Sr$_{2}$PtNiO$_{6}$ (space group R$\bar{3}$), nickel-site palladium, on 1 of 4 sublattice sites | r²SCAN | lattice constant a 5.609 Å | lattice constant c 13.16 Å | mean distance from the doped site to its 6 nearest neighbours 2.019 Å | change in volume per atom 1.578 %
Mg$_{2}$Pt$_{9}$Sb (space group P4/mmm), magnesium-site lithium, on 1 of 8 sublattice sites | r2SCAN+SOC | density of states within about 0.4 eV of the Fermi level 0.599 states/eV per atom
BaMo$_{2}$O$_{6}$ (space group C2/m) | GGA-PBEsol | formation energy -2.38 eV per atom
V$_{3}$Cr$_{2}$ (space group I4/mmm) | GGA-PBEsol | bulk modulus 228 GPa